{"compound": "SiO2 on Si0.75Ge0.25(001) pseudomorphic to Si", "system": "Si dangling bond (backed by two Si and one Ge, a centre of the Pb family) near the interface, 0.9 Å into the Si0.75Ge0.25 from interface 1, total charge 0, reaction: Si-H + H2S → Si-SH + H2", "method": "hybrid DFT (HSE06)", "remark": "one path at one site in one model; the products have a lower arrangement; not checked against measurements", "energy of the final state relative to the neutral passivated site alone and H2S in the gas [eV]": 1.11}